First-principles data

MnInGaS4 [No. 160] was studied in r²SCAN+rVV10, where its main component V_zz of the EFG tensor at Mn equals 4.86 ×10²¹ V/m², its η_Q(Mn) equals 0.17, its modulus of the manganese nuclear quadrupole coupling e²Qq/h equals 38.8 MHz, its highest Mn NQR frequency equals 11.6 MHz, its main component V_zz of the EFG tensor at In equals 3.11 ×10²¹ V/m² and its η_Q(In) equals 0.12.